Simulation summary

With PBE0, we obtain for Ca7MgF16 (space group F-43m) (no spin) a density of 3.15 g/cm3. Calculations on NaLaSn (space group P6_3/mmc) with r²SCAN yield a V/N of 31 Å³/atom. With r²SCAN, we obtain for Sc24Ge8N16F (space group P-6m2) (no spin) a formation energy of -1.7 eV/atom. Calculations on Ca8La8Fe8Sn7RuO48 (space group P1) with r²SCAN+U yield a formation energy of -2.7 eV/atom.